Computed values

r2SCAN+rVV10 predicts that a loss peak (mostly the Si-O stretch of O bonded to Hf and Si; the higher in wavenumber of 2 such) in the infrared difference spectrum (after less before, reacting groups only, field normal to the surface, 20 cm-1 line width) of the step (O)2HfCl2* + H2O → (O)2HfCl(OH)* + HCl (earlier: HfCl4 binds at O-H and loses Cl as HCl, then the grafted group loses Cl as HCl to another O-H) on amorphous SiO2 slab bearing 4.1 OH per square nanometer of surface (cell area 1.5 nm²) (remark: such values missed their lab check in r2SCAN+rVV10; one small patch, and a learned potential made the glass; the product may have lower forms) has a harmonic wavenumber of 1116 cm-1.